Computed values

crystal	system	method	remark	result
Si(100)-(2×1), with one NH2 and one H on each dimer, and every NH2 on the same side of the row	reaction N-H* + ZrCl4 → N-ZrCl3* + HCl (first ligand exchange), 1.18 nm² cell	rev-vdW-DF2//r2SCAN+rVV10	r2SCAN+rVV10 missed its lab check on barriers; a higher saddle may lie on the way	barrier height ΔE‡ referenced to the adsorbed reactant state 0.98 eV; transition-state energy relative to the separated reactants -0.68 eV; reverse barrier (from an intermediate) 0.45 eV; overall barrier height including desorption, max(Ej − Ei) over all states i and later states j 1.69 eV
methylated a-SiO2 slab modeling SiOCH, bearing 2.8 Si-CH3 groups and 1.4 OH groups per nm²	reaction O-H* + AlHMe2 → O-AlMe2* + H2 (AlHMe2 = hydridodimethylaluminium), slab cell with a surface area of 1.45 nm²	rev-vdW-DF2//r2SCAN+rVV10	r2SCAN+rVV10 missed its lab check on barriers; one patch of a glass that a learned potential made; the slab may have a lower form	transition-state energy relative to the adsorbed state 0.37 eV; transition-state energy relative to the separated reactants -0.64 eV